PBEsol ΔSCF on r2SCAN+rVV10 geometries gives a Br atom (bonded to 3 Mo of the surface) of adsorbed atomic Br on uncovered (110) face of molybdenum (adsorbed at a surface density of 0.89 × 10¹⁴ per cm²) a BE(Br 3d5/2) relative to the Fermi edge with single-line experimental calibration of 69.73 eV.